DFT results

PBEsol on r2SCAN geometries gives Au impurity in ZrSi2 (space group Cmcm, #63) (element-rich limits at μ_i = μ_i(pure element) or where a vacancy formation energy reaches zero, other compounds neglected) (remark: not checked against measurements) an activation energy for interstitial diffusion at equilibrium under Zr-rich conditions, referenced to the most stable site of 4.66 eV and an activation energy for interstitial diffusion at equilibrium under Si-rich conditions, referenced to the most stable site of 3.52 eV.